Relaxed structures from a DFT study of interstitial Cu in Zn2SnO4 (P4122)

They can include metastable forms and reference structures, such as a clean host or a free molecule. Learned potentials proposed many of the starting structures, and made any amorphous part.

A periodic cell (CuO160Sn40Zn80, charge +1), relaxed in r2SCAN with forces of up to 0.12 eV/Å left:
281
Lattice="6.133 12.266 -8.6148 6.133 12.266 8.6148 12.266 -6.133 -8.6148" pbc="T T T"
Zn 17.029 6.146 -15.078
O 18.342 7.707 -15.126
O 16.821 3.262 -13.024
O 16.827 6.094 -12.982
O 16.826 9.349 -13.002
Sn 15.314 4.737 -12.938
O 13.814 6.097 -12.871
Zn 18.395 10.891 -12.912
O 13.845 9.348 -12.836
O 19.969 9.337 -12.815
Zn 16.839 7.706 -11.845
O 15.187 4.569 -10.866
Zn 13.616 0.011 -10.794
Sn 13.683 3.091 -10.789
O 12.316 4.587 -10.833
Zn 13.645 6.151 -10.768
Sn 13.698 9.208 -10.766
O 12.325 10.708 -10.819
O 15.191 10.695 -10.849
O 18.451 10.701 -10.809
O 12.327 1.575 -10.724
O 15.189 1.619 -10.697
O 12.323 7.709 -10.712
O 15.194 7.72 -10.684
O 18.448 7.693 -10.702
Sn 19.816 9.195 -10.748
Zn 19.764 12.264 -10.75
O 18.457 13.833 -10.705
O 21.327 13.837 -10.671
Zn 10.704 4.58 -9.694
Zn 16.826 4.598 -9.699
Zn 10.716 10.695 -9.682
Zn 16.829 10.717 -9.688
O 13.855 0.081 -8.666
O 13.821 2.972 -8.705
O 13.835 6.204 -8.673
O 7.709 9.053 -8.683
O 13.845 9.068 -8.696
O 7.678 12.312 -8.656
O 13.831 12.326 -8.662
O 19.958 12.331 -8.655
O 19.981 15.19 -8.685
Zn 12.256 -4.75 -8.612
O 10.709 0.054 -8.561
Zn 12.258 1.371 -8.627
Sn 15.292 1.519 -8.613
O 10.705 6.189 -8.558
O 16.825 6.194 -8.553
Zn 12.267 7.515 -8.614
Zn 18.391 7.506 -8.605
Sn 9.207 7.563 -8.611
Sn 15.333 7.577 -8.614
Zn 12.273 13.618 -8.595
Sn 15.331 13.7 -8.603
Zn 18.39 13.65 -8.609
Sn 21.461 13.695 -8.604
O 10.699 2.923 -8.538
O 10.694 9.054 -8.521
O 16.821 9.067 -8.525
O 10.694 12.29 -8.535
O 16.829 12.326 -8.549
O 16.818 15.195 -8.524
Zn 19.931 10.706 -7.558
Zn 13.835 -1.544 -7.525
Zn 7.716 4.574 -7.537
Zn 13.828 4.613 -7.525
Zn 7.699 10.695 -7.525
Zn 13.826 10.707 -7.53
Zn 19.945 16.842 -7.543
O 9.34 -4.549 -6.537
Sn 10.837 -3.059 -6.457
Zn 10.899 0.002 -6.457
O 15.509 1.531 -6.549
O 9.363 1.572 -6.545
O 12.233 1.563 -6.526
Sn 10.858 3.063 -6.471
Zn 10.897 6.13 -6.461
Zn 17.018 6.132 -6.456
O 6.054 7.692 -6.479
O 9.348 7.706 -6.544
O 12.215 7.689 -6.511
O 15.473 7.708 -6.541
O 18.333 7.693 -6.513
Sn 4.698 9.217 -6.474
Sn 16.965 9.198 -6.455
Zn 10.893 12.219 -6.451
Zn 17.024 12.266 -6.452
O 9.318 13.789 -6.477
O 15.472 13.844 -6.534
O 18.329 13.842 -6.516
O 21.626 13.827 -6.52
Sn 16.955 15.339 -6.456
Zn 17.017 18.402 -6.455
O 9.343 -1.574 -6.375
O 12.219 -1.562 -6.403
O 9.358 4.543 -6.383
O 15.474 4.54 -6.37
O 12.219 4.569 -6.403
Sn 10.841 9.184 -6.449
O 6.076 10.706 -6.406
O 9.341 10.673 -6.365
O 12.218 10.678 -6.389
O 15.471 10.685 -6.367
O 18.342 10.695 -6.397
O 12.238 13.766 -6.437
O 12.175 16.807 -6.369
O 15.453 16.822 -6.371
O 18.331 16.838 -6.405
O 21.598 16.829 -6.388
Sn 10.85 15.219 -6.302
Zn 7.713 1.544 -5.396
Zn 13.83 1.551 -5.376
Zn 7.709 7.699 -5.394
Zn 13.831 7.683 -5.383
Zn 7.665 13.819 -5.353
Zn 19.94 13.852 -5.398
Zn 19.953 19.98 -5.388
Zn 13.86 13.803 -5.338
O 10.704 -0.056 -4.36
O 4.529 3.225 -4.405
O 10.72 3.197 -4.399
O 16.831 3.189 -4.386
Zn 6.222 4.724 -4.401
O 10.727 6.069 -4.359
O 16.843 6.067 -4.355
O 10.686 9.333 -4.381
O 16.819 9.332 -4.383
O 16.819 12.204 -4.352
O 16.813 15.478 -4.385
O 16.817 18.348 -4.361
Zn 6.133 -1.367 -4.3
Sn 9.201 -1.427 -4.304
O 7.702 -0.055 -4.251
Sn 9.24 4.687 -4.313
Zn 12.288 4.747 -4.307
Sn 15.344 4.694 -4.298
O 7.751 6.076 -4.296
Sn 9.197 10.83 -4.297
Sn 15.327 10.82 -4.297
Zn 6.126 10.908 -4.306
Zn 12.268 10.879 -4.292
Zn 18.364 10.88 -4.286
O 10.701 12.195 -4.333
O 19.925 12.218 -4.303
O 10.683 15.454 -4.285
Sn 9.187 16.957 -4.261
Sn 15.323 16.968 -4.302
Zn 18.384 17.042 -4.313
O 10.698 18.327 -4.288
O 13.834 -0.059 -4.24
O 7.754 3.185 -4.239
O 13.863 3.194 -4.217
O 13.848 6.067 -4.248
O 7.71 9.337 -4.221
O 13.843 9.326 -4.213
O 19.945 9.311 -4.227
O 7.692 12.2 -4.229
O 13.835 12.191 -4.221
O 13.837 15.469 -4.203
O 19.975 15.493 -4.237
Zn 12.274 17.015 -4.249
O 13.822 18.341 -4.243
O 4.547 6.037 -4.139
Zn 4.569 1.579 -3.214
Zn 10.716 1.559 -3.232
Zn 10.726 7.688 -3.237
Zn 16.847 7.685 -3.22
Zn 4.564 7.864 -3.247
Zn 10.702 13.777 -3.155
Zn 16.833 13.827 -3.236
Zn 10.713 19.971 -3.184
Zn 16.845 19.963 -3.231
O 2.859 4.622 -2.323
O 6.326 4.626 -2.333
Zn 7.509 0.006 -2.153
Sn 7.59 3.061 -2.158
O 9.105 4.54 -2.243
O 15.201 4.546 -2.232
O 12.342 4.563 -2.204
Zn 13.65 6.133 -2.15
Zn 7.642 6.158 -2.187
Sn 7.568 9.203 -2.158
O 6.18 10.688 -2.204
O 9.058 10.683 -2.223
O 12.325 10.691 -2.193
O 15.195 10.676 -2.226
O 18.458 10.692 -2.195
O 9.046 16.818 -2.202
O 12.334 16.83 -2.173
O 15.19 16.825 -2.229
O 6.197 1.584 -2.1
O 9.07 1.572 -2.063
Sn 13.705 3.058 -2.145
Zn 4.637 5.457 -2.072
O 6.197 7.689 -2.129
O 9.07 7.712 -2.062
O 12.326 7.693 -2.089
O 15.199 7.705 -2.061
O 18.466 7.701 -2.086
Sn 13.7 9.192 -2.144
Sn 19.844 9.199 -2.134
Zn 7.499 12.258 -2.139
Zn 13.648 12.252 -2.135
O 12.336 13.822 -2.07
O 15.198 13.845 -2.062
Sn 13.704 15.328 -2.132
Zn 13.651 18.4 -2.137
O 12.336 19.964 -2.084
O 15.198 19.977 -2.064
Sn 13.704 21.465 -2.141
O 2.934 1.589 -2.037
O 9.042 13.833 -2.046
Zn 10.735 4.569 -1.064
Zn 16.842 4.58 -1.076
Zn 10.711 10.706 -1.066
Zn 16.837 10.699 -1.071
Zn 10.707 16.835 -1.062
O 4.576 6.344 -0.208
O 1.606 2.933 -0.064
O 7.71 2.933 -0.086
O 7.698 6.199 -0.053
O 13.832 6.191 -0.051
O 7.706 9.06 -0.082
O 13.845 9.056 -0.074
O 7.704 15.185 -0.067
O 13.854 15.19 -0.064
Sn 3.051 1.393 0.047
Zn 12.27 7.508 0.008
Zn 6.18 7.567 0.015
Sn 9.208 7.565 0.016
Sn 15.332 7.563 0.01
O 7.693 12.32 -0.043
O 13.842 12.32 -0.041
Zn 12.275 13.63 0.015
Sn 9.195 13.691 0.016
Sn 15.342 13.693 0.004
O 10.703 18.465 0.045
O 13.836 18.46 -0.036
Zn 12.274 19.773 0.009
Cu 4.448 4.549 0.07
O 10.702 6.19 0.062
O 16.832 6.19 0.06
O 4.551 9.091 0.097
O 10.683 9.061 0.092
O 16.824 9.057 0.089
O 10.698 12.323 0.067
O 10.685 15.188 0.093
O 10.688 21.323 0.084
O 4.604 2.749 0.227
Zn 7.669 4.572 1.08
Zn 7.702 10.714 1.09
Zn 13.826 10.702 1.084
O 6.069 7.68 2.102
O 9.333 7.718 2.08
O 12.202 7.702 2.103
O 12.215 13.835 2.107
O 9.333 13.851 2.082
Zn 10.891 18.407 2.125
Sn 4.708 9.207 2.165
Sn 10.834 9.204 2.161
O 6.084 10.695 2.217
O 9.341 10.693 2.25
O 12.208 10.703 2.215
Zn 10.893 12.266 2.167
Sn 10.836 15.322 2.151
O 12.196 16.848 2.199
O 9.358 16.86 2.198
O 3.236 4.527 2.28
Zn 4.773 6.156 2.306
Zn 7.677 13.801 3.231
Zn 7.704 7.694 3.25
O 10.69 9.346 4.231
Sn 9.117 16.945 4.223
Sn 9.205 10.838 4.322
Zn 6.142 10.885 4.319
O 10.697 12.22 4.264
O 7.714 9.338 4.401
O 7.701 12.204 4.376
O 6.194 10.696 6.415
O 9.062 10.689 6.392
Zn 7.509 12.266 6.468

A periodic cell (CuO160Sn40Zn80, charge +3), relaxed in r2SCAN:
281
Lattice="6.133 12.266 -8.6148 6.133 12.266 8.6148 12.266 -6.133 -8.6148" pbc="T T T"
Zn 17.036 6.139 -15.085
O 18.346 7.709 -15.136
O 16.822 3.219 -13.011
O 16.841 6.088 -12.988
O 16.825 9.352 -13.018
Sn 15.342 4.722 -12.942
O 13.831 6.089 -12.902
O 13.853 9.366 -12.858
Zn 18.387 10.735 -12.886
Zn 16.855 7.696 -11.857
Sn 13.695 3.07 -10.855
O 15.18 4.566 -10.867
Zn 13.617 6.192 -10.865
O 15.206 10.721 -10.871
Zn 13.642 -0.014 -10.811
O 12.325 1.568 -10.793
O 12.331 4.581 -10.822
Sn 13.701 9.232 -10.791
O 18.456 10.642 -10.785
O 12.319 10.72 -10.837
O 15.19 1.583 -10.728
O 12.31 7.744 -10.75
O 18.452 7.673 -10.698
O 15.209 7.756 -10.712
Sn 19.848 9.154 -10.749
Zn 19.798 12.165 -10.655
O 21.311 13.857 -10.657
Zn 10.699 4.588 -9.715
Zn 16.833 4.588 -9.711
Zn 10.696 10.721 -9.71
Zn 16.834 10.718 -9.693
Zn 12.231 1.368 -8.772
O 13.806 2.93 -8.769
O 13.799 6.339 -8.794
O 13.8 0.091 -8.686
Sn 15.33 1.424 -8.686
Zn 12.225 7.601 -8.658
O 7.706 9.055 -8.71
O 13.851 9.106 -8.718
O 7.695 12.325 -8.678
O 13.832 12.333 -8.67
Zn 12.271 -4.755 -8.622
Zn 18.403 7.505 -8.616
Sn 9.195 7.567 -8.63
Sn 15.352 7.636 -8.648
O 10.693 12.323 -8.566
O 16.849 12.349 -8.585
O 19.96 12.325 -8.643
Zn 12.258 13.637 -8.615
Sn 15.324 13.703 -8.598
Sn 21.488 13.683 -8.597
O 19.941 15.156 -8.636
O 10.725 0.071 -8.541
O 10.74 2.898 -8.515
O 16.791 2.928 -8.533
O 10.716 6.173 -8.52
O 16.781 6.179 -8.524
O 10.685 9.06 -8.537
O 16.843 9.077 -8.528
Zn 18.413 13.628 -8.534
O 16.846 15.17 -8.54
Zn 13.733 4.731 -7.933
Zn 7.673 4.579 -7.556
Zn 13.83 -1.534 -7.532
Zn 7.69 10.705 -7.549
Zn 13.821 10.731 -7.532
Zn 19.97 10.676 -7.518
Zn 19.956 16.869 -7.507
O 15.286 1.692 -6.582
O 9.328 7.715 -6.55
O 15.473 7.696 -6.563
O 9.338 -4.539 -6.55
Sn 10.837 -3.071 -6.481
Zn 10.858 -0.052 -6.496
O 9.383 1.547 -6.537
Sn 10.775 3.064 -6.465
Zn 17.067 6.206 -6.464
O 6.076 7.7 -6.521
O 12.192 7.663 -6.52
O 18.358 7.727 -6.515
Sn 4.707 9.205 -6.462
Sn 10.831 9.207 -6.461
Sn 16.97 9.217 -6.459
Zn 10.878 12.256 -6.466
Zn 17.011 12.267 -6.45
O 9.338 13.835 -6.55
O 12.208 13.817 -6.52
O 15.473 13.844 -6.538
O 18.326 13.831 -6.482
O 21.616 13.84 -6.54
Sn 10.834 15.308 -6.458
Sn 16.961 15.34 -6.458
Zn 17 18.413 -6.458
O 9.349 -1.561 -6.39
O 12.204 -1.549 -6.406
Cu 13.84 2.905 -6.351
O 12.459 4.292 -6.425
O 15.176 4.291 -6.372
O 6.094 4.563 -6.401
O 9.392 4.589 -6.383
Zn 10.791 6.206 -6.435
O 6.079 10.703 -6.415
O 9.335 10.679 -6.38
O 12.209 10.69 -6.405
O 15.471 10.69 -6.382
O 18.341 10.712 -6.41
O 12.202 16.818 -6.402
O 15.463 16.82 -6.383
O 18.324 16.845 -6.417
O 21.614 16.831 -6.391
O 12.366 1.674 -6.332
Zn 7.665 1.561 -5.37
Zn 7.671 7.704 -5.378
Zn 13.825 7.689 -5.395
Zn 7.699 13.797 -5.394
Zn 13.819 13.817 -5.386
Zn 19.968 13.815 -5.398
Zn 19.948 19.988 -5.408
O 10.748 -0.021 -4.397
Zn 12.988 1.412 -4.441
O 4.569 3.211 -4.389
O 10.707 3.217 -4.401
O 16.773 3.21 -4.409
O 4.573 6.076 -4.367
O 10.716 6.063 -4.384
O 16.8 6.068 -4.428
O 10.681 9.325 -4.395
O 16.816 9.332 -4.396
O 10.695 12.195 -4.363
O 16.826 12.193 -4.364
O 10.706 15.447 -4.386
O 16.821 15.486 -4.392
O 10.673 18.337 -4.378
O 16.82 18.346 -4.365
Zn 6.127 -1.366 -4.317
Sn 9.207 -1.413 -4.32
O 7.715 -0.043 -4.255
Sn 9.189 4.706 -4.284
Zn 6.127 4.764 -4.305
O 7.706 6.077 -4.256
O 13.821 6.061 -4.251
Sn 9.194 10.824 -4.307
Sn 15.325 10.826 -4.308
Zn 6.133 10.893 -4.312
Zn 12.262 10.892 -4.308
Zn 18.401 10.891 -4.314
O 13.83 12.203 -4.252
O 19.973 12.204 -4.269
O 19.978 15.495 -4.277
Sn 9.217 16.914 -4.283
Zn 12.265 17.005 -4.302
Sn 15.325 16.969 -4.311
Zn 18.389 17.041 -4.335
O 13.817 18.335 -4.255
O 7.733 3.206 -4.22
Sn 15.325 4.706 -4.243
Zn 12.241 4.787 -4.186
O 7.702 9.333 -4.219
O 13.842 9.327 -4.229
O 19.98 9.347 -4.222
O 7.697 12.196 -4.249
O 7.731 15.414 -4.206
O 13.847 15.466 -4.222
O 13.794 -0.227 -4.121
O 13.786 3.237 -4.118
Zn 4.588 7.701 -3.258
Zn 16.815 13.825 -3.277
Zn 16.825 19.976 -3.259
Zn 4.568 1.56 -3.235
Zn 10.567 1.563 -3.196
Zn 10.693 7.713 -3.215
Zn 16.842 7.701 -3.239
Zn 10.709 13.796 -3.216
Zn 10.685 19.937 -3.22
O 12.375 1.559 -2.342
Zn 7.494 0.007 -2.15
O 2.925 4.567 -2.234
O 6.182 4.585 -2.204
O 9.065 4.551 -2.229
O 15.201 4.573 -2.193
Sn 7.552 9.197 -2.152
Sn 13.692 9.198 -2.158
Sn 19.828 9.201 -2.153
O 6.181 10.697 -2.204
O 9.051 10.675 -2.234
O 12.319 10.695 -2.212
O 15.189 10.687 -2.236
O 18.453 10.704 -2.212
Zn 13.633 12.256 -2.159
Sn 13.704 15.327 -2.156
O 9.086 16.772 -2.209
O 12.332 16.827 -2.206
O 15.197 16.818 -2.235
Zn 13.634 18.398 -2.161
Sn 13.688 21.463 -2.166
O 2.92 1.581 -2.075
O 6.182 1.577 -2.101
O 9.023 1.584 -2.053
Sn 7.54 3.082 -2.138
O 12.318 4.583 -2.134
Zn 7.505 6.141 -2.147
Zn 13.642 6.16 -2.12
O 6.176 7.696 -2.092
O 9.046 7.701 -2.068
O 12.314 7.697 -2.1
O 15.191 7.703 -2.079
O 18.451 7.697 -2.113
Zn 7.514 12.248 -2.149
O 9.068 13.806 -2.052
O 12.334 13.828 -2.088
O 15.207 13.842 -2.068
O 12.312 19.964 -2.108
O 15.188 19.971 -2.078
Sn 13.708 3.107 -2.04
Zn 4.562 4.559 -1.074
Zn 10.7 10.708 -1.084
Zn 16.837 10.698 -1.094
Zn 10.731 16.817 -1.058
Zn 10.684 4.586 -1.025
Zn 16.873 4.578 -1.048
O 1.577 2.941 -0.083
O 7.712 2.935 -0.078
O 7.678 9.05 -0.075
O 13.839 9.057 -0.089
O 13.841 12.319 -0.051
O 7.723 15.174 -0.067
O 13.88 15.197 -0.075
O 13.841 18.454 -0.059
Sn 3.062 1.434 -0.005
O 7.684 6.193 -0.047
O 13.828 6.199 -0.041
Zn 6.128 7.504 -0.005
Zn 12.253 7.523 0.008
Sn 9.184 7.571 0.007
Sn 15.333 7.569 -0.003
O 7.686 12.317 -0.04
Zn 12.263 13.632 -0.003
Sn 9.204 13.679 0.018
Sn 15.325 13.687 -0.014
Zn 12.272 19.774 -0.002
O 4.553 2.928 0.086
O 4.541 6.189 0.095
O 10.686 6.205 0.068
O 16.837 6.203 0.056
O 10.669 9.063 0.081
O 16.819 9.069 0.072
O 10.705 12.311 0.063
O 10.704 15.174 0.093
O 10.713 18.445 0.058
O 10.684 21.325 0.084
Zn 7.685 4.574 1.078
Zn 7.678 10.7 1.068
Zn 13.807 10.695 1.068
O 6.014 7.664 2.114
O 9.311 7.72 2.075
O 12.188 7.712 2.099
Sn 4.692 9.178 2.146
Sn 10.813 9.21 2.148
O 9.353 13.84 2.083
O 12.223 13.833 2.095
Zn 4.747 6.074 2.158
O 5.996 10.712 2.186
O 9.311 10.692 2.23
O 12.201 10.702 2.206
Zn 10.891 12.269 2.157
Sn 10.845 15.331 2.156
O 9.352 16.818 2.235
Zn 10.899 18.399 2.159
O 3.208 4.557 2.252
Zn 7.678 7.684 3.238
Zn 7.714 13.841 3.241
O 10.672 9.353 4.213
O 10.692 12.212 4.248
Sn 9.187 10.842 4.298
Zn 6.129 10.887 4.304
O 7.677 12.207 4.348
Sn 9.208 16.965 4.306
O 7.681 9.344 4.374
O 6.178 10.701 6.387
O 9.047 10.685 6.366
Zn 7.509 12.266 6.457

A periodic cell (CuO160Sn40Zn80, charge +2, atomic moments summing to 1 μB), relaxed in r2SCAN:
281
Lattice="6.133 12.266 -8.6148 6.133 12.266 8.6148 12.266 -6.133 -8.6148" pbc="T T T"
Zn 17.023 6.137 -15.085
O 18.334 7.7 -15.134
O 16.829 3.255 -13.033
O 16.829 6.088 -12.986
O 16.825 9.349 -13.009
Sn 15.319 4.729 -12.94
O 13.819 6.091 -12.87
Zn 18.392 10.891 -12.925
O 13.843 9.349 -12.84
O 19.99 9.333 -12.842
Zn 16.842 7.704 -11.853
O 15.197 4.553 -10.867
O 15.19 10.697 -10.853
Zn 13.574 -0.008 -10.784
Sn 13.703 3.072 -10.781
O 12.327 4.569 -10.826
Zn 13.643 6.142 -10.767
Sn 13.699 9.202 -10.771
Sn 19.827 9.2 -10.769
O 12.323 10.703 -10.819
O 18.459 10.703 -10.827
Zn 19.77 12.267 -10.768
O 12.331 1.572 -10.718
O 15.225 1.583 -10.682
O 12.323 7.704 -10.712
O 15.194 7.714 -10.69
O 18.458 7.7 -10.717
O 18.456 13.833 -10.712
O 21.32 13.846 -10.696
Zn 10.719 4.574 -9.682
Zn 16.832 4.598 -9.7
Zn 10.703 10.691 -9.696
Zn 16.836 10.712 -9.7
O 13.851 0.071 -8.672
O 13.836 2.947 -8.704
O 13.83 6.197 -8.674
O 7.7 9.053 -8.698
O 13.843 9.063 -8.701
O 7.7 12.327 -8.676
O 13.837 12.332 -8.659
O 19.969 12.329 -8.673
O 19.977 15.194 -8.697
Zn 12.264 -4.761 -8.612
O 10.705 0.061 -8.563
Zn 12.262 1.379 -8.613
Sn 15.312 1.478 -8.602
O 10.696 6.189 -8.557
O 16.828 6.194 -8.559
Zn 12.264 7.513 -8.616
Zn 18.391 7.514 -8.618
Sn 9.198 7.564 -8.611
Sn 15.332 7.571 -8.619
O 10.682 12.297 -8.554
O 16.836 12.325 -8.556
Zn 12.261 13.578 -8.585
Zn 18.399 13.64 -8.62
Sn 15.344 13.7 -8.599
Sn 21.459 13.707 -8.629
O 10.687 2.925 -8.528
O 10.681 9.053 -8.528
O 16.82 9.065 -8.537
O 16.818 15.205 -8.517
Zn 13.833 -1.561 -7.551
Zn 7.697 4.572 -7.557
Zn 19.934 10.708 -7.563
Zn 13.813 4.598 -7.532
Zn 7.695 10.709 -7.549
Zn 13.822 10.697 -7.537
Zn 19.955 16.847 -7.547
O 9.338 -4.551 -6.545
Sn 10.834 -3.06 -6.465
Zn 10.895 -0.002 -6.463
O 15.488 1.545 -6.544
O 9.339 1.582 -6.541
O 12.209 1.572 -6.519
Sn 10.83 3.067 -6.459
Zn 10.887 6.134 -6.463
Zn 17.015 6.137 -6.462
O 6.043 7.668 -6.479
O 9.332 7.703 -6.539
O 12.205 7.693 -6.514
O 15.469 7.71 -6.549
O 18.333 7.694 -6.525
Sn 4.702 9.205 -6.48
Sn 10.832 9.19 -6.459
Sn 16.963 9.198 -6.467
Zn 10.88 12.234 -6.464
Zn 17.023 12.257 -6.458
O 9.307 13.816 -6.536
O 12.215 13.804 -6.455
O 18.35 13.821 -6.524
O 21.634 13.811 -6.54
O 15.476 13.862 -6.533
O 9.34 -1.572 -6.381
O 12.219 -1.566 -6.411
O 15.461 4.545 -6.377
O 9.321 4.551 -6.373
O 12.198 4.569 -6.4
O 6.079 10.696 -6.417
O 9.335 10.679 -6.378
O 12.207 10.689 -6.406
O 15.471 10.691 -6.379
O 18.344 10.693 -6.409
Sn 10.798 15.252 -6.395
Sn 16.998 15.323 -6.445
O 18.355 16.834 -6.394
O 21.602 16.816 -6.39
Zn 17.049 18.412 -6.446
O 15.533 16.837 -6.34
Zn 7.698 1.548 -5.393
Zn 13.808 1.566 -5.376
Zn 7.692 7.692 -5.39
Zn 13.826 7.69 -5.39
Zn 7.661 13.815 -5.376
Zn 13.842 13.814 -5.354
Zn 19.963 13.834 -5.401
Zn 19.961 19.975 -5.389
O 10.701 -0.055 -4.366
O 4.554 3.24 -4.398
O 10.667 3.203 -4.387
O 16.812 3.199 -4.389
Zn 6.152 4.75 -4.404
O 10.685 6.079 -4.358
O 16.828 6.071 -4.365
O 10.683 9.342 -4.39
O 16.813 9.335 -4.396
O 10.691 12.209 -4.362
O 16.822 12.207 -4.363
O 10.739 15.505 -4.364
O 16.821 15.472 -4.376
Zn 6.132 -1.366 -4.303
Sn 9.198 -1.425 -4.31
O 13.832 -0.053 -4.256
Sn 9.201 4.699 -4.312
Sn 15.325 4.705 -4.307
Zn 12.261 4.766 -4.307
O 13.826 6.076 -4.253
Sn 9.195 10.834 -4.312
Sn 15.323 10.827 -4.307
Zn 6.129 10.908 -4.317
Zn 12.264 10.891 -4.307
Zn 18.367 10.878 -4.306
O 19.934 12.214 -4.297
Sn 9.182 16.967 -4.303
Sn 15.337 16.969 -4.28
Zn 18.394 17.036 -4.299
O 10.715 18.322 -4.345
O 13.798 18.308 -4.291
O 16.824 18.349 -4.348
O 7.702 -0.045 -4.246
O 7.654 3.237 -4.213
O 13.838 3.208 -4.226
O 7.674 6.059 -4.237
O 7.709 9.331 -4.223
O 13.836 9.335 -4.225
O 19.944 9.31 -4.245
O 7.693 12.203 -4.245
O 13.832 12.203 -4.239
O 13.813 15.502 -4.228
O 19.99 15.472 -4.232
Zn 12.243 17.024 -4.182
O 4.562 5.995 -4.006
Zn 4.576 1.572 -3.228
Zn 10.72 1.554 -3.237
Zn 10.722 7.703 -3.239
Zn 16.832 7.69 -3.235
Zn 4.606 7.875 -3.246
Zn 10.708 13.798 -3.207
Zn 16.84 13.819 -3.233
Zn 10.707 19.971 -3.216
Zn 16.847 19.973 -3.229
O 2.807 4.593 -2.312
Sn 7.594 3.038 -2.159
Sn 13.691 3.068 -2.159
O 9.048 4.557 -2.238
O 12.32 4.569 -2.213
O 15.184 4.553 -2.239
Zn 13.643 6.138 -2.153
Zn 7.596 6.162 -2.164
Sn 7.579 9.215 -2.158
Sn 13.693 9.198 -2.154
Sn 19.81 9.185 -2.157
O 6.185 10.691 -2.21
O 9.062 10.694 -2.236
O 12.319 10.699 -2.209
O 15.184 10.686 -2.236
O 18.425 10.68 -2.214
Zn 7.504 12.267 -2.153
O 9.061 16.822 -2.242
O 12.34 16.834 -2.155
O 15.19 16.825 -2.223
Sn 13.698 21.461 -2.16
Zn 7.51 -0.009 -2.149
O 2.928 1.592 -2.077
O 6.199 1.573 -2.094
O 9.076 1.576 -2.061
O 6.21 7.697 -2.103
O 9.067 7.714 -2.062
O 12.318 7.697 -2.094
O 15.189 7.71 -2.071
O 18.447 7.684 -2.098
Zn 13.643 12.256 -2.147
O 9.06 13.849 -2.07
O 12.328 13.832 -2.097
O 15.197 13.849 -2.07
Sn 13.705 15.323 -2.139
Zn 13.658 18.407 -2.138
O 12.331 19.956 -2.113
O 15.189 19.966 -2.073
O 6.198 4.575 -1.962
Zn 4.443 5.538 -1.967
Zn 10.722 4.576 -1.074
Zn 16.833 4.584 -1.089
Zn 10.711 10.718 -1.078
Zn 16.818 10.702 -1.073
Zn 10.693 16.831 -1.078
O 1.594 2.929 -0.089
O 7.73 2.959 -0.077
Cu 5.721 4.482 -0.075
O 13.828 6.194 -0.056
O 4.608 6.254 -0.124
O 7.714 9.074 -0.081
O 13.842 9.058 -0.084
O 7.697 12.331 -0.057
O 13.834 12.323 -0.053
O 7.715 15.196 -0.087
O 13.844 15.187 -0.074
Sn 3.071 1.433 -0.013
O 7.693 6.206 -0.038
Zn 12.269 7.511 0.002
Zn 6.157 7.624 0.024
Sn 9.214 7.588 0.012
Sn 15.331 7.566 -0.001
Zn 12.271 13.633 0.001
Sn 9.198 13.701 -0.001
Sn 15.334 13.692 0.004
O 10.699 18.474 0.005
O 13.824 18.465 -0.041
Zn 12.27 19.791 -0.013
O 10.687 6.189 0.062
O 16.829 6.188 0.054
O 4.548 9.081 0.095
O 10.69 9.071 0.088
O 16.823 9.058 0.082
O 10.699 12.331 0.06
O 10.687 15.197 0.087
O 10.691 21.323 0.074
O 4.639 2.831 0.154
Zn 7.917 4.6 1.095
Zn 7.699 10.735 1.092
Zn 13.822 10.701 1.072
O 5.99 4.566 1.856
Zn 10.881 18.382 2.039
O 6.054 7.687 2.101
O 9.336 7.717 2.075
O 12.207 7.708 2.1
O 12.211 13.839 2.104
O 9.331 13.859 2.073
Sn 10.831 15.318 2.147
O 3.233 4.554 2.244
Zn 4.721 6.166 2.232
Sn 4.697 9.216 2.167
Sn 10.838 9.21 2.161
O 6.077 10.701 2.212
O 9.343 10.697 2.241
O 12.21 10.708 2.212
Zn 10.891 12.266 2.157
O 9.367 16.871 2.207
O 12.184 16.851 2.185
Zn 7.692 7.695 3.233
Zn 7.673 13.796 3.222
O 10.69 9.349 4.227
Sn 9.12 16.94 4.237
Sn 9.2 10.838 4.312
Zn 6.129 10.893 4.314
O 10.697 12.22 4.256
O 7.712 9.335 4.387
O 7.695 12.201 4.368
O 6.187 10.69 6.405
O 9.056 10.682 6.38
Zn 7.503 12.256 6.464
